Simulation summary

Al (space group Fm-3m, no. 225), random substitution of aluminum by iodine, c = 2.9/100 per lattice site
functional: PBEsol
remark: many defects may have changed form on relaxing; a cell changed shape, which a film might not allow
root mean square deviation (RMSD) of atomic positions from the lattice sites: 0.26 Å
peak principal strain w.r.t. the perfect crystal of equal volume, any cell, error up to 2 percentage points: 3.6 %

shorted Hf0.5Zr0.5O2-based FeCAP (Pca21 phase, (001) orientation) with CoSi2(001) electrodes terminated by silicon, 8 cation planes thick, ordered alloy, fluorite-type CoSi2 strained to fit the film, abrupt single-domain model, polarization counted from cubic fluorite, with 1/2 O removed and 1/2 N added for each outermost cation at its top interface, polarized away from the top interface
functional: TASK on r2SCAN+rVV10 geometries
remark: not checked against measurements; the electrode is strained by up to 5.1%
internal electric field along the film normal (positive along the polarization): 0.0 MV/cm

amorphous In-Ga-Zn-O (In:Ga:Zn = 1:3:6), O atom (bonded to 2 Ga and 1 Zn; 3.64 Å from the defect) at interstitial H (charge +1; as a hydroxyl; nearest metals Ga at 2.2 Å, Zn at 2.3 Å, Zn at 2.3 Å, Zn at 2.7 Å and Zn at 2.8 Å)
functional: LAK on r2SCAN geometries
remark: such values missed their lab check; a learned potential made the glass; includes a lasting rearrangement of the glass
C_Q(¹⁷O): 4.56 MHz

a single Rh adatom at a B step (with a triangular microfacet) of Ir(111)
functional: PBEsol
remark: the same calculation in r2SCAN+rVV10 missed its lab check on metal adatoms
adatom adsorption energy at the lower step edge, referenced to the isolated atom (negative if bound): -6.388 eV